[r2SCAN meta-GGA] La2ZrS5 (space group Pnma): avg. Bader charge (La) = 1.92 e, avg. Bader charge (Zr) = 2.19 e, avg. Bader charge (S) = -1.21 e